Simulation summary

formula & space group & case & method & remark & result \\
\hline
Bi2 O6 U1 & P-3m1 & biaxially strained by +1% in the (0001) plane & HSE06 hybrid DFT & - & calculated smallest valence-to-conduction band gap at the same k-point 3.160 eV \\
Ge2 Se1 Te1 & - & two-dimensional (2D) nanosheet & HSE06 hybrid DFT & - & calculated band gap 0.90 eV \\
Mg2 Se5 Te1 & C2/c & - & MACE-MPA-0 (machine-learned potential) & - & E_form -0.52 eV per atom \\
Br1 I5 Zr2 & Amm2 & - & HSE06+D3(BJ) & doubtful & harmonic mean of the directional hole effective masses 0.342 m_0 \\
Ag7 F31 Zr6 & R-3 & +1% axial strain in the [11-20] direction & r2SCAN meta-GGA & - & strain energy 0.332 meV per atom; tension-positive uniaxial stress 0.848 GPa \\
S3 Se5 Sn4 & Pm & - & rVV10 & doubtful & conduction-band effective mass 0.34 m_0 \\
BaAgPbGa2 & Imm2 & - & SevenNet-l3i5 (machine-learned potential) & - & bulk modulus K 44 GPa \\
Cl2 F3 Ge1 I1 & Cmce & pressurized to 0.5 GPa & r2SCANh & - & calculated smallest valence-to-conduction band gap at the same k-point 2.849 eV \\
Ag1 Ni1 Ti4 & P4/mmm & biaxially strained by +2% in the (110) plane & r2SCAN+rVV10 & - & density of electronic states g(E) within roughly 0.2 eV on either side of the Fermi level 0.696 states/eV per atom; strain energy 5.998 meV per atom; average in-plane stress (σ_xx + σ_yy)/2 (tensile > 0) 3.005 GPa \\
NbWTe5 & P21/m & - & TM & - & density of electronic states g(E) within roughly 0.4 eV on either side of the Fermi level 0.393 states/eV per atom \\
Cu4 Ni2 Pd1 & P-1 & - & SCAN+rVV10 & - & density of electronic states g(E) within roughly 0.2 eV on either side of the Fermi level 0.712 states/eV per atom \\
Cu6 Ni2 Ta1 & C2/m & - & DFT (PBEsol) & - & density of electronic states g(E) within roughly 0.2 eV on either side of the Fermi level 0.397 states/eV per atom \\